Q: What does rMS-RPBEl give for Co2Cd2Ge [P-3m1]?
A: The cell volume per atom is 15.9 Å³/atom.

Q: What does SevenNet-0 (machine-learned potential) give for V$_{2}$Ni$_{2}$PtPd [Pmm2]?
A: The arithmetic mean of the Voigt and Reuss shear moduli is 44.22 GPa, the aggregate Young's modulus Y (VRH) is 122.6 GPa, the highest zone-center phonon frequency of the computed cell is 233.6 cm⁻¹, the mixing energy relative to V$_{2}$Pt$_{3}$Pd and V$_{2}$Ni$_{3}$Pd in the Pmm2 structure is -23.12 meV atom⁻¹, the Poisson's ratio from the Hill-averaged bulk and shear moduli is 0.386 and the longitudinal sound speed in the polycrystalline material is 4.615 km s⁻¹.

Q: What does PBEsol+DMFT give for ZrTiZnIn [P4mm]?
A: The highest long-lived on-site d-electron moment in the paramagnetic (PM) phase is 0.486 μ_B, the maximum instantaneous local moment of a d shell is 1.752 μ_B and the quasiparticle mass enhancement is 1.294.

Task: estimate the r²SCAN result for Mg$_{2}$SnGeP$_{4}$ [I$\bar{4}$] (remark: without LO-TO splitting).
Answer: ω$_{max}$(Γ) 381 cm⁻¹

Q: What does r²SCAN give for Rb$_{3}$KN$_{4}$F$_{2}$ [Cm]?
A: The mean separation ⟨d⟩ between potassium and its 8 closest neighbors is 2.868 Å and the mean separation ⟨d⟩ between rubidium and its 8 closest neighbors is 2.963 Å.

Q: What does HSEsol give for TaNb2Au6In3 [Cmmm]?
A: The computed band gap E$_{g}$ is 0.00 eV.

Task: estimate the HSE result for GaSc3N3As [P3m1].
Answer: cell volume per atom 16.1 Å³/atom

Task: estimate the PET-OMAD-S (machine-learned potential) result for CaAuZn$_{2}$Si [I4mm] (uniaxial strain ∥ [100]: -2.4%).
Answer: energy relative to the unstrained structure 2.651 meV atom⁻¹ and tension-positive uniaxial stress -1.959 GPa

Q: What does r²SCAN give for CaPtPb$_{2}$O$_{6}$ [Cmmm] (uniaxial strain ∥ [100]: +3%)?
A: The cell volume per atom is 14.3 Å³/atom.

Q: What does r²SCAN give for SrPt$_{2}$ZnAl [I$\bar{4}$m2]?
A: The heat of formation is -0.90 eV atom⁻¹.

Q: What does MACE-MPA-0 (machine-learned potential) give for CrCu$_{5}$ [Cmmm] (remark: not the ground state)?
A: The wavenumber of the lowest-lying optical phonon at the Brillouin zone centre (negative if imaginary) is 137.7 cm⁻¹.

Q: What does PET-MAD-S 1.6 (machine-learned potential) give for MgTiRuIr [F-43m] (+2% biaxial strain in the (111) plane, other dimensions held) (remark: without LO-TO splitting)?
A: The ω$_{max}$(Γ) is 321 cm⁻¹.